Calculations on a single Hf adatom on bare TiC(100) with r²SCAN+rVV10 yield a distance to the nearest C atom (at the easiest hop's saddle) of 1.96 Å, a height above the clean surface's outermost atom (at the easiest hop's saddle) of 1.98 Å, a Bader charge (at the easiest hop's saddle) of 0.73 e and a magnitude of its Hirshfeld spin moment (at the easiest hop's saddle) of 1.17 μB.
With r²SCAN+rVV10, we obtain for V on graphene (one adsorbed atom) a distance to the nearest C atom (at the easiest hop's saddle) of 2.28 Å, a height above the clean surface's outermost atom (at the easiest hop's saddle) of 2.14 Å, a Bader charge (at the easiest hop's saddle) of 0.56 e and a magnitude of its Hirshfeld spin moment (at the easiest hop's saddle) of 4.03 μB.